- an isolated pair of neutral Zn and Os atoms, lowest electronic state found, relative to the separate atoms: scalar-relativistic LDA (remark: not checked against measurements; lacks spin-orbit coupling, which matters here) interatomic potential at 1.6 Å 9.181 eV, interatomic potential at 1.8 Å 2.708 eV, interatomic potential at 2 Å 0.011 eV, interatomic potential at 2.2 Å -0.991 eV, interatomic potential at 2.4 Å -1.144 eV
- gaseous InH(NH3), name: amminehydridoindium: ωB97M-V//ωB97X-D3(BJ) indium 5p content of the orbital containing the added electron in the fragmented negative ion 100 %, rms radius of the added electron's orbital after fragmentation of the anion 2.8 Å
- initially bare Mo(110), after adsorbing 21.5 F per nm², removal of one surface atom as MoF6(g), 0.84 nm² cell: r2SCAN+rVV10 (remark: not checked against measurements; a rebuilt layer, which a real surface needn't reach; an upper bound) energy of removal at the most favourable site found, using surface ligands where any are needed 0.87 eV
- the gas-phase ligand exchange TiCl4 + SiH3N(CH3)2 → Ti(N(CH3)2)Cl3 + SiH3Cl: transition-state theory with Eckart tunneling on PBE0-D3(BJ)//ωB97X-D3(BJ) (remark: not checked against measurements) log10 of the high-pressure-limit rate constant (cm³ molecule⁻¹ s⁻¹) at 100 °C -20.3, log10 of the high-pressure-limit rate constant (cm³ molecule⁻¹ s⁻¹) at 200 °C -19.3, log10 of the high-pressure-limit rate constant (cm³ molecule⁻¹ s⁻¹) at 300 °C -18.6, log10 of the high-pressure-limit rate constant (cm³ molecule⁻¹ s⁻¹) at 400 °C -18.1
- quartz (SiO2) (P3_221), C_O-H_i pair, charge 0, spin 1/2, about C1 symmetry, nucleus: O with 2 Si at 1.60 to 1.62 Å, 2.75 Å from the atom with the most spin: DD-PBE0 on HSE06 geometries a_iso(¹⁷O) -11.2 MHz, ¹⁷O dipolar hyperfine coupling T (A∥ = a_iso + 2T) -2.91 MHz, ¹⁷O quadrupole coupling constant -5.14 MHz, N↑ − N↓ in the atom's Voronoi cell 0.017 electrons
- aminated (001) surface of monoclinic HfO2, with 3.8 bridging NH2 and 3.8 bridging OH per nm², etch step *Hf + *NH2 + HBr(g) → *Hf-Br + NH3(g) (HBr turning NH2 into NH3), 1.06 nm² cell: r2SCAN+rVV10 (remark: not checked against measurements; a better way to the gas may need less; no saddle was found; the surface is metastable, as it has a lower form) overall barrier including desorption (largest rise from any state to a later one) 1.24 eV
- clean Si(111)-2×2 with adatoms, band of the umbrella of GeH3 bonded to Si (one mode per cell) at the reacting site after the step GeH4(g) → GeH3* + H* (at an adatom and the nearest rest atom (bare Si and bare Si)), 1.5 nm² cell: DFT-PBEsol (remark: not checked against measurements; the product may have lower forms; rough, from few k-points) IR intensity per cell summed over both in-plane directions 0.1 km/mol
- pristine Ru(0001), HfCl4 adsorbed on a full inhibitor layer of hexafluoroacetylacetone (enol) (bound by Hhfac → C5HO2F6* + ½ H2; 2.5 per nm²), 1.57 nm² cell: rev-vdW-DF2//r2SCAN+rVV10 (remark: not checked against measurements) non-dissociative adsorption energy (negative if bound) -0.31 eV
- 3C-SiC:Sn (F-43m, 0.926% of C sites, [Sn] = 4.5×10²⁰ cm⁻³), periodic array of neutral dopants, at the undoped r2SCAN lattice, no spin-orbit coupling: LAK on r2SCAN geometries (remark: not checked against measurements) calculated mean energy of the Sn p level in the gap (above the valence band edge) 0.83 eV, calculated bottom of the Sn p level in the gap (above the valence band edge) 0.78 eV, calculated top of the Sn p level in the gap (above the valence band edge) 0.89 eV, occupancy of the Sn p level in the band gap 100 %, share on Sn of the Sn p level in the gap 33 %
- TiN (Fm-3m), point defect Cu_i: RPBE on r2SCAN geometries (remark: not checked against measurements) dissolution energy of Cu, referenced to bulk Cu 7.45 eV
- gaseous CH3CCl3, name: 1,1,1-trichloroethane: r2SCAN-D4//ωB97X-D3(BJ) (remark: not checked against measurements) first adiabatic ionization energy (cation fragmented but still loosely held together) 10.45 eV, adiabatic electron affinity (AEA) with the anion as a loose complex of fragments 1.09 eV, anion vertical detachment energy (anion consists of loosely bound fragments) 3.53 eV
- non-crystalline InGaZnO4, O atom (neighbours Ga at 1.85 Å (which has 4 O), In at 2.15 Å (6 O), In at 2.37 Å (4 O), In at 2.44 Å (4 O); 3.06 Å from the defect) at an O vacancy (charge 0; the missing O was bonded to 2 In and 1 Zn; nearest metals In at 1.7 Å, In at 2.0 Å, Zn at 2.6 Å, Ga at 3.4 Å and Ga at 3.7 Å), 1 eV broadening, energy scale calibrated to ZnO's measured peak: r2SCAN with half a core hole (remark: such values missed their lab check; a learned potential made the glass) O K-edge absorption onset at a cross section of 0.25 Mb 530.94 eV, O K-edge XAS centroid (528–548 eV) 538.29 eV, photon energy of the 1st of 4 absorption maxima at the oxygen K edge 534.1 eV, O K-edge NEXAFS peak energy (2nd peak out of 4) 536.7 eV, E_peak (O K-edge absorption, peak 3 of 4) 539.6 eV, O K-edge XAS peak position (4th of 4 peaks) 544.4 eV
- rhombohedral MoS2, point defect As_i: r2SCAN+rVV10 with HSE06 band edges (remark: a lower state may be missing; a further charge may be stable) lowest stable charge state q -1 e
- 3C-SiC (F-43m), interstitial H, 3C polytype, charge 0, spin 1/2, about Cs symmetry, nucleus: C with 4 Si at 1.87 to 1.89 Å, 4.42 Å from the atom with the most spin, mean of 3 alike: DFT-HSE06 (remark: this charge is never the stable one; the cell is far too small for this state) ¹³C Fermi contact term a 31.1 MHz, ¹³C anisotropic hyperfine parameter b (A∥ = a + 2b) 0.28 MHz, N↑ − N↓ in the atom's Voronoi cell 0.007 electrons, atomic s spin population ρs (PAW sphere) 0.004 electrons, p-projected spin magnetization within the atom's PAW sphere 0.002 electrons
- reaction CH3NCH2* → CH3NCH* + H* on Ru/Si-terminated CsCl-type RuSi(110): optB88-vdW//rev-vdW-DF2 (remark: not checked against measurements) ΔE of reaction with adsorbates at infinite separation 0.12 eV
- gaseous ReO2(OH), name: hydroxodioxorhenium: ωB97M-V//ωB97X-D3(BJ) spin multiplicity of the ground state 1
- CF2 adsorbed on bare AlN(10-10), coverage 1.08 per nm², intact: r2SCAN+rVV10 (remark: at best metastable, as a reacted form is lower in r2SCAN+rVV10) shortest C(adsorbate)-Al(surface) bond length 2.14 Å, shortest C(adsorbate)-N(surface) bond length 1.50 Å, largest change in d(C–F) from the free to the adsorbed molecule 0.082 Å
- NiAl(110) (clean surface), surface Al atom (bonded to 6 Ni and 3 Al, and to O of the adsorbate; 0.2 Å above the adsorbate-free surface's top heavy atom; one of 2 alike) beside intact adsorbed CO2, coverage 1.08 per nm²: PBEsol ΔSCF on r2SCAN+rVV10 geometries (remark: its lab check passed, but had no case like this; its calibration, in a metal, may not carry over; at best metastable, as a reacted form is lower) Fermi-referenced Al 2p3/2 XPS binding energy calibrated to a single measured peak 73.01 eV
- bare C54-phase TiSi2(001), reaction [C2H3O2]* + Ru(tmm)(CO)3 → [C2H3O2]Ru(tmm)(CO)2* + CO (Ru(tmm)(CO)3 = tricarbonyl(trimethylenemethane)ruthenium) at a full inhibitor layer of acetic acid (bound by AcOH → C2H3O2* + H*; 3.2 per nm²), less one molecule per cell,, 1.57 nm² cell: r2SCAN+rVV10 (remark: not checked against measurements; an unconfirmed saddle; the slab has a lower form) ETS relative to the separated reactants 0.43 eV, activation barrier from the adsorbed state 1.15 eV
- gas-phase reaction VO(OiPr)3 + HF → VOF(OiPr)2 + iPrOH: transition-state theory on ωB97M(2)//PBE0-D3(BJ) (remark: not checked against measurements; the barrier from the reactants' complex may be much higher) log10 of the pseudo-first-order rate constant in s⁻¹ at 100 Pa of co-reactant and 200 °C 2.3, log10 of the pseudo-first-order rate constant in s⁻¹ at 100 Pa of co-reactant and 300 °C 2.4, log10 of the pseudo-first-order rate constant in s⁻¹ at 100 Pa of co-reactant and 400 °C 2.5
- the aqueous conversion of [Zn(C5H7O2)(H2O)4]⁺ (octahedral, singlet, ligand bound by 2 carbonyl O) to [Zn(C5H7O2)(H2O)3]⁺ (trigonal bipyramidal, singlet, ligand bound by 2 carbonyl O), balanced by liquid water; ligand, in any protonation state: acetylacetonate: ωB97M-V/SMD//B3LYP-D4 with no outer waters (remark: not checked against measurements) standard free energy change ΔG° at 25 °C 5.1 kJ/mol
- CH3CH dissociation into CH3 and CH on the Al-terminated (110) surface of γ-TiAl: harmonic transition-state theory on RPBE//rev-vdW-DF2 log10 k_fwd (s⁻¹) at 200 °C -0.6, log10 k_fwd (s⁻¹) at 300 °C 1.9, log10 k_fwd (s⁻¹) at 400 °C 3.6, lg(k_rev/s⁻¹) at 300 °C, site-normalised, unit coverages -1.7
- pair of neutral Kr atoms in vacuum, lowest electronic state found: scalar-relativistic r2SCAN E_HOMO at R = 0.7 Å -3.67 eV, E_HOMO at R = 0.8 Å -2.97 eV, E_HOMO at R = 0.9 Å -2.31 eV, E_HOMO at R = 1 Å -1.70 eV, E_HOMO at R = 1.1 Å -2.57 eV, E_HOMO at R = 1.2 Å -2.09 eV
- dissociative attachment process e + RuClBr3 → Br + RuClBr2⁻ in the gas phase: ωB97M-V//ωB97X-D3(BJ) (remark: not checked against measurements) reaction threshold energy from thermochemistry at 0 K -2.06 eV